Formula, Space group, Case, Functional, Result
mitrofanovite Pt3Te4, R-3m, "Zr on the Pt site (next to 3 Pt and 3 Te), substitution level 1/12", vdW-DF2, energy of substitution -1.16 eV
Zr6B2CS3, C2/m, "(100) slab, 22.5 Å slab", WC, WF 3.46 eV